DFT results

We ran vdW-DF on In4N2AsSb in Pmm2 and found that its average DOS within approximately ±0.2 eV of the Fermi level is 0.226 states/eV per atom.
When CdO in Fm-3m (-1.6% uniaxial strain along [001]) is calculated with WC, the average DOS within approximately ±0.2 eV of the Fermi level is 0.196 states/eV per atom and the mean Fermi velocity ⟨v_F⟩ is 2.288 10⁵ m/s.
We ran r²SCAN on CuCdSr4P2As2 in Pm and found that its average DOS within approximately ±0.2 eV of the Fermi level is 0.383 states/eV per atom.
When cubic antiperovskite copper palladium nitride is calculated with r2SCAN+rVV10, the average DOS within approximately ±0.2 eV of the Fermi level is 0.085 states/eV per atom.
When CV2 in P-3m1 (under uniaxial strain of -2.4% in the [11-20] direction) is calculated with MS-B86bl, the average DOS within approximately ±0.2 eV of the Fermi level is 0.402 states/eV per atom, the elastic strain energy is 7.437 meV atom⁻¹ and the uniaxial normal stress (compression negative) is -9.974 GPa.
When Au4Si in I-42m is calculated with r²SCAN, the average DOS within approximately ±0.2 eV of the Fermi level is 0.104 states/eV per atom, the intraband plasma frequency ω_p (isotropic average) is 3.498 eV, the free-carrier plasma energy in the ab plane is 3.241 eV, the Drude plasma energy ħω_p along the c axis is 3.963 eV, the ρ_0λ averaged over transport directions is 40.09 10⁻¹⁶ Ω m² and the resistivity–mean free path product in the basal plane is 43.34 10⁻¹⁶ Ω m².
We ran r2SCAN+rVV10 on copper silicide (Cu7Si) in Fm-3m (under uniaxial strain of -0.5% in the [110] direction) and found that its average DOS within approximately ±0.2 eV of the Fermi level is 0.256 states/eV per atom, its elastic strain energy is 0.162 meV atom⁻¹ and its uniaxial normal stress (compression negative) is -0.948 GPa.
When zirconium molybdenum carbide (ZrMoC2) in P63/mmc is calculated with WC, the average DOS within approximately ±0.2 eV of the Fermi level is 0.038 states/eV per atom.